{"compound": "Mg₂NiIrO₆", "space_group": "P2₁/c", "method": "r²SCAN+U", "nearest neighbours (Ir–O) [Å]": 1.91, "nearest neighbours (Ni–O) [Å]": 1.98, "nearest neighbours (Mg–O) [Å]": 2.03}